We ran MS2 on ordered Al0.25Ga0.75N (P-43m) and found that its direction-averaged hole mass m_h (harmonic mean) is 0.443 m_e.
When Rb4BrF3 (Pm-3m) is calculated with DFT-PBEsol, the heat of formation is -2.32 eV per atom.